formula; system; functional; remark; result
antipolar o-HfO2 (010) film (Pbca, freestanding, 6 cation layers thick); orientation referred to a 10.0 Å × 5.2 Å × 5.0 Å cell, in-plane strain ε_xx = ε_yy = +3%, uncovered faces; r²SCAN+rVV10; not checked against measurements; "mean cation Bader charge in cation layer 1 (counted from the surface, mean of both faces) 2.58 e; mean cation Bader charge in cation layer 2 (counted from the surface, mean of both faces) 2.64 e; mean cation Bader charge in cation layer 3 (counted from the surface, mean of both faces) 2.67 e"
freestanding (111)-oriented ZrO2 thin film 10 cation layers thick, cut from the ferroelectric orthorhombic Pca2_1 phase; P along c, 1 F⁻ adsorbed on the P+ surface and 1 F substituting for O on the P− surface per 46 Å²; r²SCAN+rVV10; not checked against measurements; "mean cation Bader charge in cation layer 1 (counted from the polarization's positive face) 2.67 e; mean cation Bader charge in cation layer 2 (counted from the polarization's positive face) 2.68 e; mean cation Bader charge in cation layer 3 (counted from the polarization's positive face) 2.68 e; mean cation Bader charge in cation layer 4 (counted from the polarization's positive face) 2.68 e; mean cation Bader charge in cation layer 5 (counted from the polarization's positive face) 2.68 e; mean cation Bader charge in cation layer 6 (counted from the polarization's positive face) 2.68 e"